DFT results

formula & symmetry & case & functional & remark & result \\
\hline
MgZnO$_{2}$ & P-3m1 & -2.4% uniaxial deformation along [11-20] & rigid-ion Morse (force field) & - & total energy per atom referenced to zero strain 4.802 meV/atom; uniaxial stress σ (positive in tension) -7.019 GPa \\
AlGa$_{3}$P$_{4}$ & P-43m & +2.4% biaxial strain in (001), no Poisson relaxation & GFN1-xTB (tight binding) & - & total energy per atom referenced to zero strain 11.74 meV/atom; mean biaxial stress (tension positive) 3.347 GPa \\
InGaSb$_{2}$ & P3m1 & -3% uniaxial deformation along [0001] & PET-OMAD-S+D3(BJ) (machine-learned potential) & - & total energy per atom referenced to zero strain 6.594 meV/atom; uniaxial stress σ (positive in tension) -2.367 GPa \\
TaPt$_{3}$S$_{6}$Se$_{2}$ & P2/m & +2% biaxial strain in (100), no Poisson relaxation & PBE+D3(BJ) & - & total energy per atom referenced to zero strain 8.093 meV/atom; mean biaxial stress (tension positive) 3.526 GPa \\
Sc$_{4}$GeAlC$_{2}$ & P-6m2 & +3% uniaxial deformation along [0001] & PET-OMat-S (machine-learned potential) & - & total energy per atom referenced to zero strain 8.548 meV/atom; uniaxial stress σ (positive in tension) 5.257 GPa \\
PtNiSi$_{2}$ & Pmc2$_{1}$ & +2% uniaxial deformation along [010] & r²SCAN+rVV10 & doubtful: it includes the strain energy of another functional's geometry & total energy per atom referenced to zero strain 5.967 meV/atom \\
wurtzite CdTe & P63mc & +1.5% uniaxial strain along [1-100] & PBE & - & total energy per atom referenced to zero strain 0.975 meV/atom; uniaxial stress σ (positive in tension) 0.577 GPa \\
Sc$_{2}$InGaO$_{6}$ & R3 & (0001) plane strained biaxially by +1.5% & PBE & - & total energy per atom referenced to zero strain 5.292 meV/atom; mean biaxial stress (tension positive) 4.910 GPa \\
GaAl$_{3}$B$_{2}$P$_{6}$ & Cm & (100) plane strained biaxially by -4.5% & PET-MAD-S 1.6 (machine-learned potential) & - & total energy per atom referenced to zero strain 46.48 meV/atom; mean biaxial stress (tension positive) -10.03 GPa \\
Al$_{2}$PAs & R3m & (0001) plane strained biaxially by +1.2% & r2SCAN & - & total energy per atom referenced to zero strain 3.530 meV/atom; mean biaxial stress (tension positive) 2.160 GPa \\
Au$_{2}$CuIn$_{3}$Sn$_{6}$ & P3m1 & (0001) plane strained biaxially by -0.8% & PET-OMat-S (machine-learned potential) & - & total energy per atom referenced to zero strain 0.445 meV/atom; mean biaxial stress (tension positive) -0.333 GPa \\
CuZr & Cm & +2.4% biaxial strain in the (100) plane, other dimensions held & MACE-MPA-0 (machine-learned potential) & - & total energy per atom referenced to zero strain 13.87 meV/atom; mean biaxial stress (tension positive) 4.993 GPa \\
W$_{3}$MoSe$_{7}$Te & P3m1 & +3% uniaxial deformation along [1-100] & rev-vdW-DF2 & - & total energy per atom referenced to zero strain 9.084 meV/atom; uniaxial stress σ (positive in tension) 4.667 GPa \\
BaSrHfSnO6 & P42/mmc & -3% biaxial strain in the (001) plane & PET-MAD-S 1.6 (machine-learned potential) & - & total energy per atom referenced to zero strain 32.37 meV/atom; mean biaxial stress (tension positive) -13.10 GPa \\
rock-salt CsCl & Fm-3m & +1% uniaxial strain along [111] & CHGNet 0.3.0 (machine-learned potential) & - & total energy per atom referenced to zero strain 0.155 meV/atom; uniaxial stress σ (positive in tension) 0.112 GPa \\
alpha-LiAlO$_{2}$ & - & +2.4% biaxial strain in (0001), no Poisson relaxation & PBEsol & - & total energy per atom referenced to zero strain 13.06 meV/atom; mean biaxial stress (tension positive) 10.85 GPa \\
HfZrSn2Se8 & - & sheet, +2.4% uniaxial strain in its plane, at right angles to a shortest lattice vector, other dimensions held & MACE-MPA-0 (machine-learned potential) & - & total energy per atom referenced to zero strain 3.785 meV/atom; 2D uniaxial stress σ (positive in tension) 1.139 N/m \\
SrPbTi$_{2}$O$_{6}$ & P4/mmm & (001) plane strained biaxially by +1.5% & r2SCAN & - & total energy per atom referenced to zero strain 5.622 meV/atom; mean biaxial stress (tension positive) 5.128 GPa \\
C15 ZrFe2 & Fd-3m & -0.75% uniaxial strain along [110] & MACE-MPA-0 (machine-learned potential) & - & total energy per atom referenced to zero strain 0.444 meV/atom; uniaxial stress σ (positive in tension) -1.282 GPa \\
In$_{2}$GaAs$_{2}$Sb & P3m1 & [1-100]–[0001] shear strain: +3.6% & PET-OMAD-S (machine-learned potential) & - & total energy per atom referenced to zero strain 2.260 meV/atom; σ$_{shear}$ 0.707 GPa \\
CdZn$_{3}$S$_{2}$Se$_{2}$ & R3m & (11-20) plane strained biaxially by -1.2% & Stillinger-Weber (force field) & - & total energy per atom referenced to zero strain 2.747 meV/atom; mean biaxial stress (tension positive) -1.654 GPa \\
cubic SrSnO$_{3}$ & Pm-3m & -2% uniaxial deformation along [001] & PBE & - & total energy per atom referenced to zero strain 4.706 meV/atom; uniaxial stress σ (positive in tension) -5.367 GPa \\
ScGaN2 & P4/mmm & -0.8% uniaxial strain along [100] & PBEsol & - & total energy per atom referenced to zero strain 0.833 meV/atom; uniaxial stress σ (positive in tension) -3.091 GPa \\
BaAlGeH & P3m1 & -2.25% uniaxial deformation along [0001] & CHGNet 0.3.0 (machine-learned potential) & - & total energy per atom referenced to zero strain 1.050 meV/atom; uniaxial stress σ (positive in tension) -0.660 GPa \\
GeSi$_{3}$O$_{8}$ & P-4 & +1.5% biaxial strain in (001), no Poisson relaxation & PBEsol & - & total energy per atom referenced to zero strain 1.047 meV/atom; mean biaxial stress (tension positive) 0.754 GPa \\
Pt3TeS2Se3 & - & sheet, +2% biaxial strain in its plane & LDA & - & total energy per atom referenced to zero strain 8.404 meV/atom; mean in-plane stress (σ$_{xx}$ + σ$_{yy}$)/2 (negative in compression) 1.874 N/m \\
Ni$_{2}$GeSi & P2$_{1}$/m & +2% uniaxial deformation along [010] & SevenNet-0 (machine-learned potential) & - & total energy per atom referenced to zero strain 0.628 meV/atom; uniaxial stress σ (positive in tension) 0.812 GPa \\
TiSi$_{2}$O$_{6}$ & C2 & (001) plane strained biaxially by -1.5% & r²SCAN+D3(BJ) & - & total energy per atom referenced to zero strain 1.354 meV/atom; mean biaxial stress (tension positive) -1.035 GPa \\
MgCdZn2Te4 & Cm & +0.75% biaxial strain in the (001) plane & PET-OMAD-S (machine-learned potential) & - & total energy per atom referenced to zero strain 0.621 meV/atom; mean biaxial stress (tension positive) 0.427 GPa \\
MgZn$_{3}$O$_{4}$ & P3m1 & (0001) plane strained biaxially by -0.5% & PBE & - & total energy per atom referenced to zero strain 0.454 meV/atom; mean biaxial stress (tension positive) -1.040 GPa \\
In3GaAsSb3 & Pmm2 & +1.8% shear strain between [100] and [010] & PBE & - & total energy per atom referenced to zero strain 0.463 meV/atom; σ$_{shear}$ 0.253 GPa \\
LiCdPO4 & I-4 & -1.6% biaxial strain in the (110) plane & PBE & - & total energy per atom referenced to zero strain 2.084 meV/atom; mean biaxial stress (tension positive) -1.318 GPa \\